First-principles data

β-Si3N4(0001) terminated with 6.0 NH2 and 6.0 NH groups per nm², reaction N-H* + SiH(NMe2)3 → N-Si(NMe2)3* + H2 (first ligand exchange), 1.50 nm² cell by r2SCAN+rVV10 => Bader charge of the reacting N atom at the transition state -1.85 e, Bader charge of the reacting Si atom at the transition state 3.18 e